Simulation summary

LDA run on AgAuSn₈ (P2/c, monoclinic) (remark: doubtful: it includes the strain energy of another functional's geometry) finished: formation energy = -0.04 eV/atom
LDA run on RuIn2 (P4/mmm), Cd substituting for In, 1 in 16 finished: density of states within about 0.4 eV of the Fermi level = 0.483 states/eV per atom
PBEsol run on Sn2Ge3C (P3m1), (11-20) surface, 7.9 Å film finished: work function = 4.34 eV
HSE06 run on Ba₂Ca₂PBiO (I4mm, tetragonal), K atom occupying a Ba lattice site (6-fold site), 1/10 substitution (remark: doubtful) finished: substitution energy = 2.02 eV